Simulation summary

clean ruthenium (0001) surface, reaction OctPO3H2 → C8H18O3P* + H* (by C-H scission; OctPO3H2 = octylphosphonic acid), 1.57 nm² surface unit cell / r2SCAN+rVV10 (remark: not checked against measurements) / reaction energy (from the separated reactants to the adsorbed products, with the surface annealed): -2.84 eV